compound, space group, case, method, remark, result
"4H-SiC(0001), with one H on each top Si atom, after adsorbing 4.1 HF per nm²", -, 0.98 nm² cell, r2SCAN+rVV10, "a rebuilt layer, which a real surface needn't reach; from a provisional projection; on the hexagonally stacked one of this polytype's two terraces", "initial-state average ICOHP of the back bonds to C left unbroken, for surface Si that gains 1 added F neighbours -7.02 eV; average Si-C back-bond ICOHP after surface modification (unbroken bonds, surface Si with 1 added F) -7.44 eV"
reaction MoO2(acac)2* → MoO2(CH3C(O)CHC(CH2)O)(acac)* + H* on Mo(321) precovered with 9.0 NH per nm², -, "1.67 nm² cell, acac: acetylacetonate", harmonic transition-state theory on r2SCAN+rVV10//rev-vdW-DF2, "the same calculation in rev-vdW-DF2 missed its lab check on clean surfaces' barriers; the layer rearranges into a higher form than its reference, and a lower one may exist; the search may have missed a lower arrangement of the layer; may be too fast, as any rise to the separated fragments isn't counted", "lg(k_fwd/s⁻¹) at 200 °C 7.9; lg(k_fwd/s⁻¹) at 300 °C 8.9; lg(k_fwd/s⁻¹) at 400 °C 9.5; log10 of the reactive sticking coefficient at 300 °C, neglecting site blocking by the layer 0.0"
h-boron nitride, P6₃/mmc, "Mg-on-B substitution adjacent to a C-on-B substitution, at the measured lattice, charge -1, spin 1/2, about C1 symmetry, nucleus: N with 1 C at 1.41 Å and 2 B at 1.43 to 1.46 Å, 1.41 Å from the atom with the most spin", hybrid DFT (HSE06), this charge is never the stable one, isotropic ¹⁴N hfcc -3.96 MHz; ¹⁴N dipolar HFCC A_dip (A∥ = A_iso + 2A_dip) 0.65 MHz; C_Q(¹⁴N) 1.85 MHz; asymmetry parameter η 0.22; atomic spin population (Voronoi partitioning) 0.017 electrons; PAW-sphere s spin population of the atom -0.002 electrons
α-alumina, -, "Cu interstitial defect adjacent to a Ca-on-Al substitution, charge 0, atom: Ca with 6 O at 2.06 to 2.40 Å, part of the defect", r2SCAN ΔSCF, "such values missed their lab check, which had only other elements", Ca 2p core-level shift with respect to Ca_Al in the -1 charge state 0.65 eV; initial-state contribution to the Ca 2p core-level shift relative to substitutional Ca on the Al site in charge state -1 0.74 eV; core-hole screening contribution to the Ca 2p binding-energy shift with respect to substitutional Ca_Al with charge -1 -0.09 eV